{"formula": "monoclinic ordered Hf0.5Ti0.5Si", "sg": "P21/m", "case": "(110) surface, 15.1 Å thick film", "xc": "DFT (PBEsol)", "remark": "doubtful: it includes the strain energy of another functional's geometry", "surface formation energy [J m-2]": 2.31}
{"formula": "Y2ScAlO6", "sg": "R-3", "xc": "DFT (PBEsol)", "remark": "doubtful: it includes the strain energy of another functional's geometry", "formation enthalpy [eV per atom]": -3.46}
{"formula": "orthorhombic Cd3 Co1 S4", "sg": "Amm2", "xc": "DFT (PBE)", "lattice constant a [Å]": 4.064, "lattice constant b [Å]": 8.167, "c-axis length [Å]": 11.56, "mass density [g/cm^3]": 4.537, "average nearest-neighbor distance ⟨d_NN⟩ [Å]": 2.426, "mean interatomic distance between sulfur and its 4 nearest neighbouring atoms [Å]": 2.502}
{"formula": "alpha-Sn", "case": "(110) surface, 6.9 Å layer with hydrogen surface passivation", "xc": "DFT (PBEsol)", "IP [eV]": 4.63}
{"formula": "MnAl2O4 spinel", "case": "neutral manganese vacancy (VMn), vs. pure elements, 28 atoms/cell", "xc": "DFT (PBE)", "formation enthalpy [eV]": 3.54}
{"formula": "β-GaS", "case": "atomically thin sheet, 3-layer slab", "xc": "PBE+D3(BJ)", "E_vac − E_CBM [eV]": 3.91}
{"formula": "monoclinic ordered Mg0.5Zn0.5SiN2", "sg": "Pc", "xc": "DFT (PBE)", "formation enthalpy [eV per atom]": -0.99}
{"formula": "rhombohedral ordered AlP0.5As0.5", "sg": "R3m", "case": "(11-20) surface, 9.9 Å thick film", "xc": "DFT (PBEsol)", "average nearest-neighbor distance ⟨d_NN⟩ [Å]": 2.372, "film thickness t from the outermost nuclear positions [Å]": 8.494, "shortest nearest-neighbor distance [Å]": 2.323}